Simulation summary

α-GeTe, Pb substituting for Ge / DD-RSH-CAM (remark: this method missed its lab check) / sole stable charge state: 0.00 e